Calculated properties

Crystal & Symmetry & Case & Theory & Remark & Result \\
\hline
4H-BaRuO$_3$ & P6$_3$/mmc & Fe at the Ru position, site fraction 1/8 & r2SCAN & doubtful: the cells may be in different spin or electronic states, so their differences needn't come from the stated change & mean density of states in a window of roughly ±0.4 eV centred on E$_F$ 0.301 states/eV per atom \\
In$_2$Al$_4$N$_5$As & P3m1 & Ga at the In position (site 1 of 2), site fraction 1/6 & rev-vdW-DF2 & doubtful: it includes the strain energy of another functional's geometry & substitution energy -1.37 eV \\
LiAs & P2$_1$/c & - & optB86b-vdW & - & calculated maximum bandgap in the neighbourhood of the Fermi energy 0.381 eV; calculated energy gap between occupied and unoccupied states 0.381 eV \\
MgCd$_3$STe$_3$ & P3m1 & (11$\bar{2}$0) surface, d$_{slab}$ = 6.7 Å & HSE06 & - & ionization potential 5.98 eV \\
Sc$_2$NiGa & - & (110)-oriented slab, slab thickness of about 9 Å, indexed in the ordered cell, Ni atoms nearest the surface replaced with Pd & v2-sregTM & - & work function Φ 3.91 eV \\
SrMnF$_6$ & R$\bar{3}$m & (11$\bar{2}$0) surface, d$_{slab}$ = 3.6 Å & PBEsol+U & - & electron affinity (EA) 5.71 eV \\
PtNi$_3$ & I4/mmm & - & r2SCAN & - & mean atomic volume 11.9 Å^3/atom \\
Mn$_2$FeB$_2$ & P4/mbm & S at the B position, 25% S-doped & MGGAC & - & mean density of states in a window of roughly ±0.4 eV centred on E$_F$ 0.396 states/eV per atom; spin polarisation near the Fermi level -1.59 %; total spin magnetic moment of the cell 16.28 μ_B; largest single-site spin moment (m$_{max}$) 3.258 μ_B \\
NaAgTl$_2$F$_6$ & R3 & Br at the F position (2-fold site), site fraction 1/18 & SevenNet-l3i5+D3(BJ) (machine-learned potential) & - & substitution energy 1.68 eV \\
SrInP & P3m1 & neutral vacancy on the Sr sublattice, supercell size: 27 atoms & DD-r²SCANH & - & largest single-site spin moment (m$_{max}$) 0.175 μ_B \\
Li$_2$TlBiCl$_6$ & R$\bar{3}$ & Mg at the Li position, site fraction 1/6 & SOGGA & - & total spin magnetic moment of the cell 1 μ_B; largest single-site spin moment (m$_{max}$) 0.424 μ_B \\
Pd$_{13}$Si$_2$ & P$\bar{1}$ & Bi at the Si position, site fraction 1/4 & r2SCAN & - & substitution energy 1.59 eV \\
Sc$_2$Pt$_5$Ge & Pbam & Au at the Pt position (site 2 of 3), 10% Au-doped & r²SCAN-L & - & mean density of states in a window of roughly ±0.4 eV centred on E$_F$ 0.462 states/eV per atom \\
Hf$_3$Ti$_2$Se$_{10}$ & C2/m & isolated sheet, 2 ML & HSE06+D3 & - & mean NN distance 2.592 Å; z$_{max}$ − z$_{min}$ of the atomic positions 9.519 Å; mean interlayer distance 6.309 Å \\
SrPt2O6 & P-31m & - & PBEsol & - & mean density of states in a window of roughly ±0.4 eV centred on E$_F$ 0.796 states/eV per atom \\
VGaO2 & - & (11-20) film, about 8 Å thick (on the ordered crystal's own axes), with In for the outermost Ga & LDA+U & doubtful & total magnetic moment per atom 0.21 Bohr magnetons per atom \\